Calculated properties

crystal; symmetry; functional; result
orthorhombic Ni5IrGa2 (201); Pbam; DFT-r2SCAN; work function φ 4.8 eV
Ba9Y2Si6O24; R-3; r2SCAN+U, at the ground state's structure; predicted Ce³⁺ 5d level position below the host CBM 1.01 eV
BaHgPb; C2/m; r2SCAN+rVV10; mean atomic volume 32 Å³/atom
monoclinic Sc5Ge2 (111); C2/c; DFT-r2SCAN; work function φ 3.0 eV